DFT results

ilmenite-type NdLuO3, stress-free, space group R-3 / r²SCAN+rVV10 (remark: not checked against measurements; the ilmenite-type cell's phonons weren't tested) / mean bond length of Nd: 2.380 Å / effective coordination number of Nd: 5.8 / mean bond length of Lu: 2.215 Å / effective coordination number of Lu: 5.9
NdScO3 perovskite, unstressed Pnma phase / r²SCAN+rVV10 (remark: not checked against measurements) / mean bond length of Nd: 2.459 Å / shortest bond of Nd: 2.334 Å / effective coordination number of Nd: 6.5 / largest displacement of Nd from its ideal site: 0.33 Å / mean bond length of Sc: 2.097 Å / shortest bond of Sc: 2.087 Å